Computed values

Crystal	Case	Functional	Result
manganese substituting for silicon at the (211) twin boundary in C11b MoSi₂	most stable site, one solute atom per 0.85 nm²	DFT-r2SCAN	distance between the manganese solute and its closest silicon neighbor 2.53 Å; distance between the manganese solute and its closest molybdenum neighbor 2.71 Å; net Bader charge of the Mn solute 0.62 e; Hirshfeld-partitioned magnetic moment of solute Mn 3.68 μB; volume of the Voronoi polyhedron around the Mn solute 15.4 Å3
substitutional Mn on the Co sublattice at the Σ5 (310)/[001] STGB in fluorite CoSi₂	most stable site, one solute atom per 0.89 nm²	DFT-r2SCAN	distance between the manganese solute and its closest silicon neighbor 2.38 Å; distance between the manganese solute and its closest cobalt neighbor 2.52 Å; net Bader charge of the Mn solute 0.58 e; Hirshfeld-partitioned magnetic moment of solute Mn 3.06 μB; volume of the Voronoi polyhedron around the Mn solute 13.7 Å3